First-principles data

| Compound | Symmetry | System | Functional | Electron affinity χ [eV] |
|---|---|---|---|---|
| BaMgAsF | - | thin film exposing the (100) face, ~11 Å thick, indexed on the ordered crystal's axes, outermost As replaced by Sb | HLE16 | 2.75 |
| monoclinic InGa2As2Sb | Cm | (0 1 0) surface, d_slab = 4.2 Å | WC | 3.56 |
| monoclinic RbNaMgO2 | C2/c | (0 0 1) surface, d_slab = 9.3 Å | HLE16 | 1.37 |
| monoclinic InGa3Al2P6 | C2 | (1 0 0) surface, d_slab = 11.7 Å | N12-SX | 3.93 |